{"compound": "Fe15O16", "space_group": "P1", "method": "r²SCAN+U", "magnetic moment [μB per atom]": 0.13}
{"compound": "MgBeSn2P4", "space_group": "I-4", "method": "G0W0@r²SCAN (with r²SCAN's spin-orbit coupling added)", "theoretical Eg^dir (G0W0+SOC) [eV]": 2.07, "theoretical difference between the direct and fundamental band gaps (G0W0+SOC) [eV]": 0.05}
{"compound": "Fe2Co5Ge", "space_group": "Pbam", "system": "(201) slab", "method": "r2SCAN meta-GGA", "surface energy per unit area [J/m2]": 2.15}
{"compound": "Ag8Ir(BC4N4)7(CN)4", "space_group": "P1", "method": "r2SCAN meta-GGA", "magnetic moment [μB per atom]": 0.00}